Simulation summary

[HSE06 hybrid DFT] TiPdCa2O6 (space group P21/m): calculated bandgap energy = 2.0 eV